crystal; symmetry; system; method; remark; result
Ru3Ti; No. 221; -; r2SCAN; -; average volume per atom 14.0 Å3/atom
AgAuIn2O4; No. 187; pressurized to 4 GPa; r2SCAN; without LO-TO splitting; top zone-centre optical mode 684 cm^-1
Bi2S2Se; No. 71; -; PET-OMAD-S (machine-learned potential); without LO-TO splitting; top zone-centre optical mode 212 cm^-1
LaAl2GaN4; Pmm2; -; PBEsol; -; average volume per atom 12.8 Å3/atom